Simulation summary

33R-SiC (space group R3m) (-1% biaxial strain in the (11-20) plane) was studied in DD-r²SCANH, where its computed minimum direct energy gap equals 4.414 eV. Measurements on unstrained SiC (3C, F-43m) find a smallest direct gap of 6.0 eV (298 K).
Within HSE06, Zr2SnN (space group R3m) is found to have a ΔH$_f$ of -1.2 eV atom⁻¹.
Sr2Bi2O7 (space group Imma) was studied in M08-SO, where its computed minimum direct energy gap equals 4.293 eV.
AgLaPt (space group P4/nmm) was studied in GGA-PBEsol (remark: without LO-TO splitting), where its top zone-centre optical mode equals 138 cm⁻¹.